crystal & space group & theory & remark & ΔE$_{mix}$ vs. F$\bar{4}$3m GaP and F$\bar{4}$3m BP [meV per atom] \\
\hline
GaBP$_2$ & P$\bar{4}$m2 & r2SCAN & doubtful: it includes the strain energy of another functional's geometry & 237.6 \\